At the r2SCAN meta-GGA level, rhombohedral In4GaAs3Sb2 (#160) (external pressure of 6 GPa) shows a volumetric strain of -8.962 %.
At the HSE06 hybrid DFT level, marcasite-type ruthenium dinitride (external pressure of 6 GPa) shows a frequency of the lowest Γ-point optical mode (negative values denote imaginary frequencies) of 166.2 cm^-1.
At the r2SCAN meta-GGA level, tetragonal Ag2AuTlTiS4 (#111) shows an average volume per atom of 26 Å³/atom.
According to HSE06 hybrid DFT, SnAgGe (F-43m) (remark: doubtful) has a ⟨vF⟩ of 10.36 10⁵ m/s.